Computed values

1. fluorinated m-ZrO2(-111) with 18.0 F/nm², reaction Zr* + 4 F* + 3 HI(g) → Zr vacancy + ZrFI3(g) + 3 HF(g) at a top Zr atom (originally bonded to 6 F; already out on the surface, 6.4 Å from its lattice site), surface: rebuilt, cell area: 1.33 nm²: ωB97M-V//r2SCAN+rVV10 (remark: r2SCAN+rVV10 missed its lab check on which materials etch; the surface has many rebuilt forms, and lower ones may exist; the surface is metastable, as it has a lower form) ΔE_rxn per atom removed (overall reaction) 3.59 eV